Simulation summary

r2SCANh gives Na7VO6 (P2_13, No. 198) a calculated lowest direct bandgap of 3.31 eV, a crystal density of 2.65 g/cc and an energy relative to competing phases of 30 meV atom⁻¹.
r2SCAN gives Ba3Mn4Hg2As4 (P-3m1, No. 164) a volume of 27.4 Å3/atom.